crystal	space group	system	method	remark	result
W3S7O2	Cmmm	-	vdW-DF2	doubtful: it includes the strain energy of another functional's geometry	formation energy -0.51 eV/atom
Ag2CdSnS4	I-42m	P substituting for S, 1 in 16	GGA-PBEsol	-	calculated gap between filled and empty levels 0.000 eV
ScRh3B2	P6/mmm	neutral B vacancy, 36-atom cell	BEEF-vdW	-	density of states within about 0.4 eV of the Fermi level 0.446 states/eV per atom
tetragonal In<sub>3</sub>RhMg<sub>12</sub>	P4/mmm, No. 123	neutral H interstitial defect, pure-element reservoirs, 32-atom supercell	PET-OMAD-S (machine-learned potential)	-	formation energy -0.05 eV
tetragonal Au<sub>2</sub>BrI	P4<sub>2</sub>cm, No. 101	two-dimensional crystal, 4L	LDA	doubtful	ionization potential 3.68 eV
monoclinic Bi<sub>2</sub>Sb<sub>2</sub>Se<sub>3</sub>Te<sub>3</sub>	P2/m, No. 10	two-dimensional crystal, 2L	LDA	-	ionization potential 5.37 eV
D019 InTi<sub>3</sub>	-	Mo replacing Ti, 1-in-18 replacement	HSE06	-	density of states within about 0.4 eV of the Fermi level 0.664 states/eV per atom
cubic Nb<sub>9</sub>Ta<sub>7</sub>	Pm-3m, No. 221	neutral Nb vacancy (next to 8 Nb), supercell size: 32 atoms	r²SCAN	-	density of states within about 0.4 eV of the Fermi level 1.178 states/eV per atom